Calculated properties

- VN (space group I41md), (110) surface, 6.6 Å film: DFT-r2SCAN electron affinity 2.94 eV